Simulation summary

missing In atom with 2 H atoms added, near the boundary of amorphous Al2O3 on amorphous In3GaZn2O8, distance from interface 1 into the amorphous In3GaZn2O8: 2.3 Å
functional: HSE06
remark: one site in one model; a metastable level; the glass itself may hold the carrier; this method missed its lab check
(0/-1) charge transition level above the a-In3GaZn2O8 VBM: 0.91 eV

interstitial O near the interface of amorphous HfO2 on amorphous In3GaZn2O8, 2.8 Å into the amorphous HfO2 from interface 1, bonded to 3 Hf + 1 O at charge +2, bonded to 3 Hf at charge -2
functional: TASK
remark: one site in one model; one charge is only metastable; the defect moves or rebonds away from this site; a charge may be bound only by the small cell; the same calculation in HSE06 missed its lab check
(+2/+1) charge transition level above the a-In3GaZn2O8 VBM: -1.41 eV
(+1/0) charge transition level above the a-In3GaZn2O8 VBM: -1.26 eV